Simulation summary

interstitial H near the interface of nitrided SiO2 on 4H-SiC(11-20), 1.5 Å into the amorphous SiO2 from interface 2, bonded to 1 N at charge +1, bonded to 1 Si at charge -1 / DFT-r2SCAN (remark: one site in one model; its depth differs with its charge; the same calculation in HSE06 missed its lab check) / (+1/-1) charge transition level above the VBM of 4H-SiC 2.09 eV